Simulation summary

r2SCAN+rVV10 run on AlN (amorphous), reaction Al-N + NH3 → Al-NH2 + H-N of one molecule with one Al-N bond, minimum from a search over such bonds (remark: this method missed its lab check on reaction energies; a learned potential made the glass; the search is unsure in glasses with a metal; the attacked bond doesn't fully break; includes a lasting rearrangement of the glass) finished: reaction energy relative to the gas-phase molecule and the pristine glass (negative = exothermic) = -0.77 eV
rev-vdW-DF2 run on Si2(ads) → 2 Si(ads) on mixed-terminated (Al/Co) CoAl(110) (remark: not checked against measurements) finished: reaction energy E_rxn, non-interacting separate adsorbates = -0.16 eV
optB88-vdW//rev-vdW-DF2 run on decomposition of adsorbed CH3C(CH2)(CH3)NH2 to adsorbed CH3C(CH2)CH3 and adsorbed NH2 on the Cu(111) surface (remark: not checked against measurements) finished: reaction energy E_rxn, non-interacting separate adsorbates = 0.06 eV
rev-vdW-DF2 run on TaN(10-11) surface reaction CHNH* → CNH* + H* (ε phase, N-terminated slab) (remark: not checked against measurements) finished: reaction energy E_rxn, non-interacting separate adsorbates = 0.21 eV
HSE06-D3(BJ)//r2SCAN+rVV10 run on m-ZrO2(-111) surface hydroxylated with 4.5 bridge-bonded OH per nm², reaction O-H* + O-Hf(NMe2)3* → (O)2Hf(NMe2)2* + HNMe2 (later ligand exchange; following O-H* + Hf(NMe2)4 → O-Hf(NMe2)3* + HNMe2; the grafted Hf is bonded to two O of the surface), slab model with a 1.33 nm² lateral cell (remark: not checked against measurements) finished: energy of reaction to the separated products, best of the sites examined = 0.95 eV
RPBE//rev-vdW-DF2 run on the reaction cyclo[CCCCHCH]* → CCHCHCC* on Sc/Si-terminated ScSi(010) (axes c < a < b) (remark: not checked against measurements) finished: reaction energy E_rxn, non-interacting separate adsorbates = 0.90 eV
optB88-vdW//rev-vdW-DF2 run on *CH3CNHCH2 → *CH3CNHCH + *H over Ir(111) (remark: not checked against measurements) finished: reaction energy E_rxn, non-interacting separate adsorbates = -0.14 eV
rev-vdW-DF2 run on the reaction cyclo[CH(SiCl3)CHCHCHCH]* → cyclo[CH(SiCl2)CHCHCHCH]* + Cl* on Si-terminated NiSi2(111) (remark: not checked against measurements) finished: reaction energy E_rxn, non-interacting separate adsorbates = -0.70 eV
r2SCAN+rVV10//rev-vdW-DF2 run on elementary step CH3C(O)CHC(CH2)O* → CH3CCHC(CH2)O* + O* on CoSi(100) (Co/Si termination, Si precoverage 15.4 nm⁻²), slab area 1.17 × 10⁻¹⁴ cm² per cell (remark: not checked against measurements; the surface itself rearranges; an adsorbed state may be short-lived; the slab's lower magnetic state isn't used) finished: reaction energy E_rxn, non-interacting separate adsorbates = -1.25 eV
PBE0-D3(BJ) on r2SCAN+rVV10 geometries run on LaAlO3 (amorphous), reaction La-O + HF → La-F + H-O of one molecule with one La-O bond, site-averaged over 3 representative bonds (remark: the same calculation in r2SCAN+rVV10 missed its lab check on reaction energies; a learned potential made the glass; the search is unsure in glasses with a metal; many such bonds gave no path) finished: reaction energy relative to the gas-phase molecule and the pristine glass (negative = exothermic) = -0.86 eV
rev-vdW-DF2 run on the reaction CH3C(CH)C(CH3)CHO* + O* → CH3C(C)C(CH3)CHO* + OH* on Ru(10-15) (remark: not checked against measurements) finished: reaction energy E_rxn, non-interacting separate adsorbates = -0.27 eV
rev-vdW-DF2 run on Al(CH3)2Cl2* + RuCl3* -> Ru(CH3)Cl3* + Al(CH3)Cl2* on Al-terminated RuAl (100) (remark: this method puts whole depositions too far uphill; a bond is so stretched that an adsorbate may be little more than its pieces) finished: reaction energy E_rxn, non-interacting separate adsorbates = -0.42 eV
optB88-vdW//rev-vdW-DF2 run on the reaction Al(CH3)ClI* → Al(CH3)I* + Cl* on Al-terminated γ-TiAl(110) (remark: this method puts whole depositions too far uphill) finished: reaction energy E_rxn, non-interacting separate adsorbates = 0.18 eV
RPBE//rev-vdW-DF2 run on decomposition of adsorbed Mo(NH)Br4 to adsorbed MoBr4 and NH over the Mo/N-terminated (001) surface of β-Mo2N (remark: this method puts whole depositions too far uphill) finished: reaction energy E_rxn, non-interacting separate adsorbates = -0.42 eV
rev-vdW-DF2//r2SCAN+rVV10 run on bare TiN(100) surface, reaction RuO4 → RuO3* + O* at a full inhibitor layer of benzenethiol (bound by PhSH → C6H5S* + ½ H2; 2.8 per nm²), less one molecule per cell,, 1.78 nm² of surface per supercell (remark: not checked against measurements; other bonds change too; the inhibitors move aside, over an unknown barrier) finished: final-state energy with products adsorbed, relative to reactants at infinite separation = -6.60 eV
r2SCAN+rVV10//rev-vdW-DF2 run on surface dissociation step CH4* + * → CH3* + H* on Al/Ni-terminated NiAl(110) (remark: not checked against measurements) finished: reaction energy E_rxn, non-interacting separate adsorbates = 0.33 eV